Simulation summary

compound, space group, system, method, remark, "minimum dE_f/dε over defect orientations for biaxial tensile strain in the (001) plane, charge state 0 [meV/%]", "(dE_f/dε_∥)_max over orientations, (001) biaxial strain, tension positive, q = 0 [meV/%]", "strain sensitivity of the defect formation energy under [110] uniaxial tensile stress, signed minimum over orientations (q = 0) [meV/%]", "dE_f/dε for uniaxial stress ∥ [110] (ε > 0 in tension, q = 0, max. over orientations) [meV/%]"
cubic Sc2O3, Ia-3, "vacancy of Sc, in its lowest form at each charge", DD-r²SCAN, the supercell may bias an open shell's anisotropy; not checked against measurements, -95, 7, -80, 85